First-principles data

We ran r2SCAN meta-GGA on Pb3Y5 (space group P6_3/mcm) (+1% equibiaxial strain in (10-10)) and found that its cell volume per atom is 29.8 Å3/atom.